Computed values

crystal; symmetry; system; theory; remark; result
3C-SiC; F-43m; Pb on C's site, charge +3, 3 unpaired electrons, no free-carrier scattering, 1e20 defects/cm³; HSE06 (partly with r²SCAN force constants) + T-matrix and Boltzmann transport; "the same calculation in r2SCAN missed its lab check on dopants that give free carriers; the defect's scattering is probably a little low; leaves out scattering by the defect's spin or reorientation; from a small supercell, whose images affect the defect strongly"; "lattice thermal conductivity at 300 K with a boundary scattering length of 20 nm 28.3 W/m-K; lattice thermal conductivity at 300 K with a boundary scattering length of 100 nm 60.3 W/m-K; lattice thermal conductivity at 300 K with a boundary scattering length of 1000 nm 96.5 W/m-K"
nickel at the coincidence-lattice interface of molybdenum (110) with the nitrogen-terminated (111) face of TiN; -; A = 0.98 nm² per solute, coincidence lattice of 14:13 surface meshes, azimuthal rotation 0.8°, TiN strained by 0.2% and -2.7%; GGA-PBEsol; "the same calculation in r2SCAN missed its lab check; an idealized interface, with no sites tried inside the TiN; the fracture surfaces are metastable"; ΔW_sep per solute atom (Rice-Wang), solute on the Mo fracture surface, negative for embrittlement -0.55 eV
a C dangling bond (backed by three Si) with added OH near the interface of Al2O3 on 4H-SiC(0001); -; 1.1 Å into the 4H-SiC from interface 2, the C face, (000-1), of 4H-SiC against Al2O3; HISS; "one site in one model; a lower structure may be missing; the passivant also bonds to other atoms; the passivant doesn't stay bonded at the defect; the defect moves or rebonds away from this site; its depth differs with its charge; the same calculation in HSE06 missed its lab check"; +1/0 trap level above the valence band edge of 4H-SiC 0.07 eV
amorphous In-Ga oxide (In:Ga = 1:5); -; "O atom (bonded to 1 In and 2 Ga; 3.42 Å from the defect) at interstitial H (charge +1; as a hydroxyl; nearest metals Ga at 2.4 Å, Ga at 2.5 Å, Ga at 2.7 Å, Ga at 2.7 Å and In at 3.5 Å)"; r²SCAN; "such values missed their lab check; a learned potential made the glass; includes a lasting rearrangement of the glass"; "C_Q (e²qQ/h) of ¹⁷O 4.96 MHz; EFG tensor asymmetry 0.41"
gaseous SiCl2(NiPr2); -; name: dichloro(diisopropylamido)silicon; G0W0@ωB97X-D3(BJ)//ωB97X-D3(BJ); not checked against measurements; "binding energy of occupied level 13, counted from the highest, with levels of like energy grouped 13.6 eV; binding energy of occupied level 14, counted from the highest, with levels of like energy grouped 13.9 eV; binding energy of occupied level 15, counted from the highest, with levels of like energy grouped 14.0 eV; binding energy of occupied level 16, counted from the highest, with levels of like energy grouped 14.5 eV; binding energy of occupied level 17, counted from the highest, with levels of like energy grouped 14.8 eV; binding energy of occupied level 18, counted from the highest, with levels of like energy grouped 15.2 eV"
fluorinated monoclinic HfO₂(-111) surface (18.3 F/nm²); -; "surface Hf atom (bonded to 4 F and O, and to 2 N of the adsorbate; 0.4 Å above the adsorbate-free surface's top heavy atom) beside intact adsorbed Ta(NMe2)5, surface coverage 0.76 nm⁻²"; HSE06 ΔSCF on r²SCAN+rVV10 geometries; "its lab check passed, but had no case like this; the surface is metastable, as it has a lower form; a bond of the surface opens; less sure for a transition metal in a compound"; ΔBE(Hf 4f7/2) vs. the substrate peak 0.76 eV
gas-phase ion-pair formation e⁻ + AlMe2(OtBu) → AlMe2⁺ + OtBu⁻ + e⁻; -; -; CCSD(T)//ωB97X-D3(BJ); not checked against measurements; reaction threshold energy from thermochemistry at 0 K 9.47 eV
low-cristobalite SiO₂(101) covered with OCH₃ at an areal density of 4.9 nm⁻²; -; "C atom (in C2H5S; bonded to 2 H, C and S) of reacted EtSH (split into C3H8S (with CH3 from the slab, with no bond to the surface) and H (on O)), surface coverage 0.61 nm⁻²"; r²SCAN ΔSCF on r²SCAN+rVV10 geometries; "not checked against measurements; other products may be lower"; "ΔBE(C 1s) relative to C bonded to 2 H, C and S in gaseous C2H5SH -1.17 eV; initial-state part of the C 1s shift (relative to C bonded to 2 H, C and S in gaseous EtSH) -0.23 eV; final-state (screening) part of the C 1s shift (relative to C bonded to 2 H, C and S in gaseous EtSH) -0.94 eV"
clean (110) surface of molybdenum; -; Si atom (bonded to 3 H and N, and to 2 Mo of the surface) of intact adsorbed SiH3(NEt2), surface coverage 0.89 nm⁻²; r²SCAN on r²SCAN+rVV10 geometries; at best metastable, as a reacted form is lower; "Bader charge on Si in the ground state 1.83 e; Bader charge of Si with the core hole (hole charge included) 0.92 e; gain in QTAIM electron population of the adsorbate due to the core hole (exaggerates the charge transfer) 0.96"
amorphous gallium zinc oxide with an atomic Ga:Zn ratio of 5:1; -; "Zn atom (bonded to 5 O; to 6 O without the defect; 2.71 Å from the defect) at interstitial H (charge -1; as a hydroxyl; nearest metals Ga at 2.3 Å, Ga at 2.4 Å, Ga at 2.4 Å, Zn at 2.7 Å and Ga at 3.1 Å)"; r²SCAN; "not checked against measurements; a learned potential made the glass; metals trap two of the electrons; includes a lasting rearrangement of the glass; without the cell's charged background, about 0.2 eV higher per unit of positive charge; with the core hole its sign may differ"; "Zn 1s binding energy shift in the initial-state approximation, relative to the Zn mean in the pristine film -0.12 eV; initial-state Zn 1s core-level binding energy shift relative to the same atom in the defect-free structure 0.34 eV"
Mn-doped Ir(111)/bilayer graphene coincidence interface; -; one solute atom in 0.83 nm², cells matched 13:16 at the surfaces, in-plane twist 13.9°, graphene strains -0.5% and -0.5%; r²SCAN+rVV10; "the same calculation in r2SCAN missed its lab check; an idealized interface, with no sites tried inside the graphene"; "change in work of separation per solute atom (Rice-Wang model, solute left on the graphene surface, negative for embrittlement) 4.23 eV; ΔW_sep (per unit area, solute on graphene fracture surface) 0.82 J m-2"
gas-phase Cu(Me-amd) + NH₂ -> Cu(CH₃NC(CH₂)NCH₃) + NH₃; -; Me-amd: N,N'-dimethylacetamidinate; PBE0-D3(BJ)//ωB97X-D3(BJ); the same calculation in ωB97M-V missed its lab check on transition metals' reaction enthalpies; 298 K reaction enthalpy -46.1 kJ mol⁻¹
Si adatom on free-standing monolayer black phosphorus; -; -; HSE; a charge is only barely stable; "most stable charge state for E_F at midgap 0.00 e; highest stable charge state 1 e; minimum stable defect charge q_min 0.00 e"
bixbyite In₂O₃; -; pair made of a vacancy on the indium sublattice and substitutional gallium on the indium site, at In sites with 6 O neighbors (average 2.19 Å) and 6 O neighbors (average 2.19 Å), spin moment 0 μB in the -1 charge state and 1 μB in the -2 charge state, with the -1 charge state in a metastable structure; HSE; "a lower electronic state was found; one charge is never the lowest (negative U); one vibration describes it poorly; such values missed their lab check"; "S_HR in charge state -1, from the geometry of charge state -2 47; 1D effective phonon energy ħΩ, charge -1, -1/-2 CCD 55 meV; 1D effective phonon energy ħΩ, charge -2, -1/-2 CCD 28 meV"
clean β-Si₃N₄(0001) slab; -; "C atom (in C3H9Si; bonded to 3 H and Si; C-Si 1.87 Å) of the adsorbed product of the step SiMe3(NMe2) → SiMe3* + NMe2*, surface coverage 0.67 nm⁻²"; HSE06 ΔSCF on r²SCAN+rVV10 geometries; "not checked against measurements; the surface is metastable, as it has a lower form; the product may have lower forms"; C 1s core-level shift relative to C bonded to 3 H and one Si in gas-phase SiMe3(NMe2) 0.09 eV
bare amorphous Al₂O₃ substrate; -; "C atom (in C4H12NSi; bonded to 3 H and N; one of 2 alike) of reacted SiMe3(NMe2) (split into C4H12NSi (on Al and O) and CH3 (on Al)), surface coverage 0.90 nm⁻²"; PBEsol ΔSCF on r²SCAN+rVV10 geometries; "not checked against measurements; one small patch, and a learned potential made the glass; other products may be lower"; C 1s core-level shift relative to C bonded to 3 H and one N in gas-phase SiMe3(NMe2) 0.50 eV
orthorhombic Pca2₁ ZrO₂; -; (101) film, +3% biaxial strain, homogeneous switching with exchange of the polar and spacer layers; r²SCAN; "the same calculation in r2SCAN+rVV10 missed its lab check; real films switch at far lower fields"; "intrinsic E_c from the steepest slope of the path (forward) 4.9 MV/cm; intrinsic coercive field from the maximum slope of the switching path, backward 4.9 MV/cm"
reaction Me-amd* → CH3NC(CH3)NCH2* + H* on Al/Cu-terminated η2-CuAl(001) (axes b < c < a); -; Me-amd: N,N'-dimethylacetamidinate; harmonic transition-state theory on rev-vdW-DF2; this method missed its lab check on barriers; "log10(k_f/s⁻¹) at 200 °C -3.4; log10(k_f/s⁻¹) at 300 °C -0.6; log10(k_f/s⁻¹) at 400 °C 1.3; log10 k_b (s⁻¹ per site, unit coverages) at 300 °C 0.2"
bare Ni(111); -; ordered monolayer of the carboxylic acid C13H26O2 (R-COOH → RCOO* + ½ H2, R = dodecyl), 3.85 molecules per nm², 1 per cell; rev-vdW-DF2; "not checked against measurements; uncertain by about 0.2 μB"; change in spin moment of the ferromagnetic slab upon adsorption 0.1 μB per molecule
rock salt MgO; -; pair made of substitutional gallium on the magnesium site and substitutional boron on the magnesium site, charge 0, Cs symmetry, local vibrational mode: the 3rd highest of 3, mainly a stretch of Ga-B; r²SCAN; may lie within the host's longitudinal optical band; "mode kinetic energy fraction on O at 1.38 Å from the defect B atom (higher value of 2 such neighbors) 0.22; fractional contribution to the mode's kinetic energy from the smaller contributor of 2 oxygen atoms 1.38 Å from the defect's boron 0.22; KE(defect B)/KE(mode) 0.19; fractional contribution to the mode kinetic energy from a Ga neighbour 1.91 Å away from the B of the defect 0.11; fractional contribution to the mode kinetic energy from an O atom in the neighbourhood of the defect 0.06"
wurtzite GaN; -; iridium interstitial, charge 0, spin 1/2, about Cs symmetry, nucleus: Ga with 4 N at 1.91 to 1.96 Å, 4.28 Å from the atom with the most spin; DD-PBE0 on HSE06 geometries; -; "nuclear quadrupole coupling constant (NQCC) of gallium-69 3.87 MHz; ∫(ρ↑ − ρ↓) dV over the atom's Voronoi cell 0.000 electrons"
gas-phase dissociative electron attachment e⁻ + SiMe3(OAc) → SiMe2(OAc)⁻ (rearranged) + CH3; -; -; CCSD(T)//ωB97X-D3(BJ); not checked against measurements; reaction threshold energy from thermochemistry at 0 K 2.63 eV
ZnF₂(110) facet; -; reaction Zn(CF3COO)* + F* + CF3COOH(g) → Zn(CF3COO)2* + HF(g) at a top Zn atom (originally bonded to 5 F), simulation cell with a 1.65 nm² cross-section parallel to the surface; RPBE//r²SCAN+rVV10; "not checked against measurements; a state may be metastable"; ΔE_rxn for the ligand-uptake step 0.96 eV
a-Al₂O₃ on a-InGaZnO₄; -; "O atom (bonded to 1 Ga at 1.80 Å, 1 In at 2.07 Å and 1 Zn at 2.16 Å; 4.2 Å from the defect's centre; 5.0 Å into the amorphous InGaZnO4 from the interface) at C on O's site with added H (charge +7; 2.8 Å into the amorphous InGaZnO4 from the interface) in a stack"; HSE06 ΔSCF; "atoms' shifts narrowly missed their lab check; one small model of the interface; includes a wider rearrangement of the stack; an unsure alignment; atoms move off their sites"; defect-induced shift in the O 1s binding energy of the same atom 1.15 eV
Ga,P-codoped polar orthorhombic Hf₀.₅Zr₀.₅O₂ (Pca2₁) with 6.25% Ga and 6.25% P on the cation sites; -; zero stress, one Hf₁₄Zr₁₄Ga₂P₂O₆₄ special quasirandom structure (SQS); DFT-LDA; not checked against measurements; "bulk modulus K (VRH) 199 GPa; isotropic aggregate shear modulus, (G_V + G_R)/2 88 GPa"
ZnO(0001) (wurtzite, hydroxylated, 5.6 bridging OH/nm²); -; "surface O atom (bonded to Zn, and to C of the adsorbate; accepting an H bond from O; 0.7 Å above the adsorbate-free surface's top heavy atom) beside intact adsorbed Mo(CO)6, surface coverage 0.92 nm⁻²"; HSE06 ΔSCF on r²SCAN+rVV10 geometries; "its lab check passed, but had no case like this; the slab has an unscreened polarization field; the slab's own field lowers the top's lines by roughly 0.2 eV against the substrate's; a bond of the surface opens"; "O 1s core-level binding energy (CLBE, from the surface's pre-adsorption vacuum level, aligned to one measured peak) 534.17 eV; ΔBE(O 1s) vs. the substrate peak 1.06 eV"
amorphous gallium zinc oxide with an atomic Ga:Zn ratio of 2:1; -; "O atom (bonded to 2 Ga and 1 Zn; 2.16 Å from the defect) at an O vacancy with one H 3.6 Å away (charge -1; as H on metal; the missing O was bonded to 2 Ga and 1 Zn; the metals nearest to the vacant site are Ga at 1.5 Å, Ga at 1.6 Å, Zn at 2.1 Å, Ga at 3.2 Å and Ga at 3.2 Å)"; HSE06 on r²SCAN geometries; "such values missed their lab check; a learned potential made the glass; metals trap two of the electrons; includes a lasting rearrangement of the glass; the sign means little, as η is near 1"; C_Q (e²qQ/h) of ¹⁷O -4.00 MHz
amorphous oxide with a metal composition of In:Ga:Zn = 1:1:4; -; "11 non-hydroxyl O atoms (those within 4 Å of the defect) at interstitial H (charge -1; as a hydroxyl; nearest metals Zn at 2.3 Å, Zn at 2.7 Å, Zn at 2.7 Å, Ga at 2.8 Å and In at 2.8 Å)"; r²SCAN; "not checked against measurements; a learned potential made the glass; metals trap two of the electrons, and in HSE06 such forms are almost never as stable as charge +1; includes a lasting rearrangement of the glass; without the cell's charged background, about 0.2 eV higher per unit of positive charge"; average initial-state O 1s core-level binding energy shift relative to the same atoms in the defect-free structure 0.11 eV
gaseous BPhCl2; -; name: dichloro(phenyl)borane; binary-encounter-Bethe (BEB) theory on G0W0 levels//ωB97X-D3(BJ); not checked against measurements; "k_ion (Maxwellian electrons, k_BT = 2 eV) 5.4e-16 m³/s; k_ion (Maxwellian electrons, k_BT = 3 eV) 4.5e-15 m³/s; k_ion (Maxwellian electrons, k_BT = 5 eV) 3e-14 m³/s; k_ion (Maxwellian electrons, k_BT = 10 eV) 1.6e-13 m³/s"
WH₂F₄ + BH₃ → WH₃F₃ + BH₂F (gas-phase ligand exchange); -; -; r²SCAN-D4//ωB97X-D3(BJ); not checked against measurements; 298 K reaction enthalpy -45.6 kJ mol⁻¹
shorted Hf₀.₅Zr₀.₅O₂-based FeCAP (Pca21 phase, (111) orientation) with Pt(111) electrodes; -; 6 cation planes thick, ordered alloy, fcc Pt strained to fit the film, abrupt single-domain model, polarization counted from cubic fluorite, with Si in place of all the outermost cations at its top interface; RPBE on r²SCAN+rVV10 geometries; "not checked against measurements; an electrode reconstructed; an energy is sensitive to the k-mesh"; energy asymmetry between the polar states, E(P_up) − E(P_down) 0.77 J m-2
cubic RuSi; Pm-3m, no. 221; uniaxial tension along [111] superimposed on a constant hydrostatic tensile stress of 2 GPa, other stress components relaxed, stress and strain relative to the hydrostatic state; r²SCAN; -; "volumetric strain at a tensile strain of 1% 0.3 %; volumetric strain at a tensile strain of 2.5% 0.8 %; volumetric strain at a tensile strain of 5% 1.7 %"